Computed values

Q: What does LAK on r2SCAN geometries give for an O atom (bonded to 1 In, 1 Ga and 2 Zn at 1.90 to 2.15 Å) in a-InGaZnO4 obtained at a quenching rate of 270 K ps⁻¹ (defect-free quenched configuration #6) (remark: such values missed their lab check; a learned potential made the glass)?
A: The ¹⁷O quadrupole coupling C_Q (eQV_zz/h) is 3.92 MHz.